PBEsol gives a sheet of GeSb2Se2Te2 a calculated band gap of 0.44 eV.